* AsP$_3$ (Pm): r2SCAN + SOC spin splitting ΔE$_{VB}$ 4 meV, conduction-band spin splitting 0.00 meV, spin-splitting coefficient α$_{CB}$ 0.19 eV Å